Calculated properties

With r2SCAN+rVV10, we obtain for Li4 Np3 Pa1 Te8 (R-3m, #166) a Pa-projected spin moment magnitude from a calculation with spin-orbit coupling of 1.20 μ_B, a Np-projected spin moment magnitude from a calculation with spin-orbit coupling of 3.74 μ_B and a total spin magnetic moment with spin-orbit coupling of 13.55 μB per formula unit. Calculations on Ca4 Cu4 Si3 (Cmcm, #63) with r2SCAN yield an absorptive part of the interband relative permittivity at 3 eV of 8.3 and an absorptive part of the interband relative permittivity at 5 eV of 6.6. Calculations on Cs1 Cu1 Lu2 S4 (Cmcm, #63) with r2SCAN yield an electron effective mass along a of 0.28 m_e, an electron mass parallel to the b-axis of 1.1 m_e and an electron effective mass m_e* along the c direction of 1.8 m_e. Calculations on Nb6 V1 W5 (Immm, #71) with r2SCAN yield a ΔE_f of -0.03 eV/atom.